Calculated properties

Q: What does HSE give for neutral lithium in an interstitial position in RbNaIrF6 [P312] (cell size N_atoms = 27)?
A: The calculated maximum bandgap in the neighbourhood of the Fermi energy is 3.274 eV, the calculated HOMO-LUMO gap is 0.073 eV, the cell spin magnetic moment is 2 Bohr magnetons and the largest local spin magnetic moment μ_spin is 0.424 Bohr magnetons.